Calculated properties

[HISS] β-Si3N4 (P63/m), Al on Si's site next to Si on N's site, on the N site with 3 Si neighbours at a mean 1.73 Å, net spin 1 μB at charge +3 and 0 μB at charge +2, in a metastable form at charge +3 (remark: it has rearranged away from the named sites; one charge is never the lowest (negative U); such values missed their lab check): relaxation energy (charge +3, from the geometry of charge +2) = 0.93 eV, Huang Rhys factor (charge +3, from the geometry of charge +2) = 15, effective phonon energy (charge +3, along the +3/+2 configuration coordinate) = 55 meV, relaxation energy (charge +2, from the geometry of charge +3) = 1.05 eV, Huang Rhys factor (charge +2, from the geometry of charge +3) = 15, effective phonon energy (charge +2, along the +3/+2 configuration coordinate) = 61 meV